| crystal | case | functional | length of the shortest bond between central V and ligand O [Å] | longest center-to-ligand V–O distance [Å] | narrowest O–V–O angle [deg] | widest angle at vanadium between two V–O bonds [deg] |
|---|---|---|---|---|---|---|
| gaseous VO(OEt)3⁺ | doublet, cation of: triethoxooxovanadium | ωB97X-D3(BJ) | 1.547 | 1.984 | 105 | 113 |